Computed values

trigonal CuGa3Ge (P3_121)
functional: HSE06
remark: doubtful: it includes the strain energy of another functional's geometry
alloy formation enthalpy from the P3121 parent compounds CuGe4 and CuGa4: -31.42 meV/atom

rock-salt SnTe (Fm-3m), Pt substituting for Sn, 1 in 16
functional: HSE06
calculated occupied-unoccupied gap: 0.000 eV

Cu3AsS4 (Pmn21), Ir substituting for As, 1 in 4
functional: GAM
remark: doubtful: it includes the strain energy of another functional's geometry
substitution energy: 0.6 eV

orthorhombic LaYCoIn (Cmc2_1)
functional: PBEsol
N(E) within ~0.4 eV of EF: 0.736 states/eV per atom
alloy formation enthalpy from the Cmcm parent compounds La2CoIn and Y2CoIn: -4.448 meV/atom

monoclinic Y2Au2Zn3 (C2/m)
functional: PET-MAD-S 1.6 (machine-learned potential)
bulk modulus B: 88 GPa

Ca4Ag2Ga (R-3m), (10-11) surface, 4.4 Å film
functional: HSE06
N(E) within ~0.2 eV of EF: 0.718 states/eV per atom

(001) orthorhombic CaPdIn2 surface (Cmcm), film thickness 7.7 Å
functional: HSE06
remark: doubtful: it includes the strain energy of another functional's geometry
surface energy: 1.1 J m-2

orthorhombic LaIn2S4 (Cmmm)
functional: PET-OMAD-S (machine-learned potential)
bulk modulus B: 49 GPa

rhombohedral Ga7Te10 (R32), Ge substituting for Te (site 1 of 5), 1 out of 20
functional: PBEsol
substitution energy: 1.5 eV

Mn2AlB2 MAB phase, Pd substituting for Al, 1 out of 5
functional: HSE06
remark: doubtful
substitution energy: -7.7 eV

(100) tetragonal ScTiTaO6 surface (P4_2nm), film thickness 4.7 Å
functional: r2SCAN
average nearest-neighbour interatomic distance: 1.866 Å
film thickness (nucleus to nucleus): 4.329 Å
shortest interatomic distance: 1.767 Å

(100) orthorhombic Ca2MgSe3 surface (Immm), film thickness 8.1 Å
functional: LDA
ionization energy: 4.8 eV